Computed values

crystal; symmetry; case; functional; remark; average volume per atom [Å³ per atom]
trigonal Hf1 Mo4 N6 Zr1; P312; -; GGA-PBEsol; -; 10.4
trigonal Hg1 Mn2 S3; P3m1; -; GGA-PBEsol; -; 22.6
hexagonal Mo1 Nb1 S4; P6̄m2; [11̄00] axis strained uniaxially by +1%; LDA; -; 17.7
hexagonal Cs1 In1 O2; P6₃/mmc; 16 GPa; GGA-PBEsol; -; 14.7
tetragonal Au1 O4 Re1; I4₁/a; -; PBEsol+U; -; 13.3
trigonal Al1 Ga2 N3; P3m1; -; GGA-PBE; -; 11.4
Au3Ag4In5; Cm; -1.5% biaxial strain in the (010) plane; GGA-PBEsol; -; 19.3
monoclinic Bi1 Ga1 Mg10; C2; -; SevenNet-0 (machine-learned potential); -; 23.0
trigonal Hf1 Se8 Zr3; P3̄m1; (0001) biaxial strain, ε = +1.6%; GFN1-xTB (tight binding); doubtful: it relaxed to a cell whose proportions differ from the given one's by over 8%; 25.2
monoclinic Cd1 Mn1 S2; C2/m; (001) biaxial strain, ε = +2%; GGA-PBE; -; 19.7
TiMo; Cmmm; -1% biaxial strain in the (001) plane; PET-OMat-S (machine-learned potential); -; 15.8
monoclinic Pt1 Se2 Te2 W1; P2/m; -; rev-vdW-DF2; -; 24.2